Computed values

Q: What does HSE06 ΔSCF on r2SCAN+rVV10 geometries give for a surface O atom (bonded to H and Si, and to Al of the adsorbate; donating an H bond to O; 0.2 Å below the adsorbate-free surface's top heavy atom) beside the adsorbed product of the step O-AlMe2* + O3 → O-AlMe(CH2-OOOH)* (earlier: AlMe3 monomer binds at O-H and loses Me as CH4) on α-cristobalite SiO$_{2}$(101) surface with 4.9 single silanol groups per nm² (adsorbed at a surface density of 0.61 × 10¹⁴ per cm²) (remark: its lab check passed, but had no case like this; the product may have lower forms)?
A: The oxygen 1s ionisation energy referred to the adsorbate-free surface's vacuum level after calibration against a single measured line is 539.82 eV and the binding energy offset of the oxygen 1s photoemission peak from the substrate's own peak is 1.86 eV.